Calculated properties

## RbScO2 in R-3m
derived from G0W0 with the Bethe-Salpeter equation (from r2SCAN) results
calculated abs(Eg,opt − 5.2 eV): 0.05 eV

## Ba2ZrSnO6 in Fm-3m
derived from G0W0 with the Bethe-Salpeter equation (from r2SCAN) results
calculated abs(Eg,opt − 5.2 eV): 0.53 eV

## YOBr (yttrium oxide bromide) in R-3m, no. 166
derived from G0W0 with the Bethe-Salpeter equation (from r2SCAN) results
calculated abs(Eg,opt − 5.2 eV): 0.28 eV